crystal & symmetry & case & method & result \\
\hline
tetragonal neptunium bromide NpBr4 & #141 & +0.75% (100) biaxial strain & PBEsol & c-axis length 7.973 Å; density ρ 6.133 g/cm³; mean nearest-neighbor separation 2.774 Å; minimum first-shell coordination distance d_min of Np 2.768 Å; first-shell Np bond distance (max.) 3.020 Å; ε⊥ (normal to the (100) plane) -0.195 % \\
cubic SiF4 & #217 & at p = 2 GPa & LDA & calculated band gap 7.5 eV \\
orthorhombic Co-Cu-Ag compound Co5CuAg6 & #65 & - & HSE06 & E_f 0.1 eV/atom \\
trigonal Nb-Pb compound Nb10Pb7 & #162 & - & HSE06 & elastic constant C33 154.4 GPa; elastic constant C44 58.87 GPa; Poisson's ratio (Voigt–Reuss–Hill average) 0.315; polycrystalline P-wave velocity 4.061 km/s; transverse sound velocity vt of the polycrystalline aggregate 2.110 km/s; elastic-constant Debye temperature TD 255.5 K \\